PBEsol on r²SCAN geometries predicts that Zn migration by the vacancy mechanism in TiSi2 (Fddd) (on Si's site, paired with a vacancy of Si, axes a < b < c) (remark: not checked against measurements) has a solute–vacancy binding energy (positive = attractive) of 0.19 eV.

PBE0-D3(BJ)//ωB97X-D3(BJ) gives the gas-phase electron-impact dissociative ionization e + CHF2CF2CHF2 → CHF2CFCHF2⁺ + F + 2e (parent molecule: 1,1,2,2,3,3-hexafluoropropane) an Eth (thermochemical, 0 K) of 14.27 eV.

r²SCAN+rVV10 gives the reaction C4H7O2* + H* → nPrCOOH at a full inhibitor layer of butanoic acid (bound by nPrCOOH + OH* → C4H7O2* + H2O; 5.0 per nm²) on amorphous HfO2 surface with an OH density of 6.7 nm⁻² (simulation cell cross-section 1.19 nm²) (remark: this method missed its lab check on layers' densities and losses; one patch of a glass that a learned potential made) an activation energy barrier of 1.41 eV, a reaction energy to the adsorbed products of 1.40 eV, a reaction energy to the separated products of 2.61 eV and an E_des of the gaseous product of 1.20 eV.

binary-encounter-Bethe (BEB) theory on Hartree-Fock orbitals with an ωB97M-V threshold predicts that gaseous AlCl2(NMe2) (name: dichloro(dimethylamido)aluminium) (remark: not checked against measurements) has a total electron-impact ionization cross section at 70 eV of 16.0 Å², a total electron-impact ionization cross section at 100 eV of 15.5 Å², a total electron-impact ionization cross section at 200 eV of 12.2 Å², a total electron-impact ionization cross section at 500 eV of 7.04 Å² and a total electron-impact ionization cross section at 1000 eV of 4.24 Å².

r²SCAN predicts that the P–vacancy complex (PSi–VSi) in quartz (SiO2) (P3_221, No. 154) (charge state -3) (remark: such values missed their lab check; an unsure alignment) has an O 1s binding energy shift relative to defect-free bulk in the initial-state approximation (single atom 3.1 Å from the defect centre) of -2.15 eV, an O 1s binding energy shift relative to defect-free bulk in the initial-state approximation (single atom 4.1 Å from the defect centre) of -2.77 eV, an initial-state O 1s BE shift vs. pristine bulk (one atom at 4.7 Å from the defect center, lower-valued of 2 distinct environments there) of -5.26 eV, an initial-state ΔEB(O 1s) w.r.t. perfect crystal (one atom at r = 4.7 Å from defect center, higher-valued of 2 site types at this r) of -2.40 eV, an O 1s binding energy shift relative to defect-free bulk in the initial-state approximation (single atom 4.9 Å from the defect centre) of -0.93 eV and an O 1s binding energy shift relative to defect-free bulk in the initial-state approximation (single atom 5.0 Å from the defect centre) of -1.05 eV.

ωB97M-V//r²SCAN+rVV10 gives the reaction C3H8(g) → CH(CH3)2* + H* (dissociative adsorption) at two neighbouring top atoms (bare Si and bare Si) on otherwise H-terminated 4H-SiC(0001) (periodic surface cell, 0.98 nm²) (remark: r2SCAN+rVV10 missed its lab check on barriers; a higher saddle may lie on the way; a spin crossing wasn't calculated; its electronic state is in doubt) a saddle-point energy relative to the separated reactants of 0.33 eV.

PBEsol on r²SCAN+rVV10 geometries predicts that a freestanding (111)-oriented ZrO2 thin film 5 cation layers thick, cut from the ferroelectric orthorhombic Pca2_1 phase (c-axis polarization, NH-for-O substitution on both sides of the slab (4 per side, cell area 46 Å²)) (remark: not checked against measurements; includes the effect of the field from its faces' net charge) has an area-normalized excess energy ΔE/2A (average of both faces, relative to the crystal and free NH3 and H2O at 0 K) of 2.665 J/m2, an energy with respect to the bulk monoclinic (P21/c) phase and isolated NH3 and H2O molecules at 0 K of 813.4 meV per cation and a total-energy change per substitution of NH for O on the bare film, with uptake of NH3 and release of H2O (negative when energetically favoured) of 0.981 eV.

ωB97M-V//ωB97X-D3(BJ) gives gaseous GaMe2(OCH2CF3) (name: dimethyl(2,2,2-trifluoroethoxo)gallium) an RMS radius of the excess-electron orbital in the relaxed anion of 2.2 Å.